Simulation summary

At the GGA-PBEsol level, MgS₂Sr (space group R-3m, rhombohedral) shows a formation energy of -1.79 eV/atom.
At the revPBE level, O₆SrTaYZn (space group F-43m, cubic) shows a mean electron effective mass of 0.82 m_e.
At the SevenNet-0 (machine-learned potential) level, CrMo₅N₆ (space group C2/m, monoclinic) (remark: without LO-TO splitting) shows a highest zone-center phonon frequency of 615 cm-1.
According to r²SCAN, cubic zirconium dioxide (P = 6 GPa) has a computed band gap of 4.05 eV. When ZrO2 (cubic fluorite, Fm-3m) at ambient pressure is measured, the band gap is 5.8 eV (indirect).